| Formula | System | Functional | Remark | O 1s XPS binding energy shift (initial-state approximation) referenced to the mean of all O sites in the defect-free film [eV] | Initial-state O 1s core-level shift (CLS) from the same atom's binding energy in the pristine structure [eV] |
|---|---|---|---|---|---|
| amorphous InGaZnO4 (cooled at 3 K/ps) | O atom (bonded to 2 In and 1 Ga; 3.15 Å from the defect) at an O vacancy (charge 0; the missing O was bonded to 2 In and 1 Zn; nearest metals In at 1.8 Å, In at 1.9 Å, Zn at 2.0 Å, Ga at 3.0 Å and Zn at 3.4 Å) | r2SCAN meta-GGA | not checked against measurements; a learned potential made the glass; with the core hole its sign may differ | -0.04 | 0.16 |